Calculated properties

Crystal	Space group	System	Functional	Work function [eV]
Y₃Ru₄Ge₁₃ (100)	Pm-3n, cubic	outermost layer 2 Ge, subsurface 2 Ge and YRu₄	DFT (r2SCAN)	4.56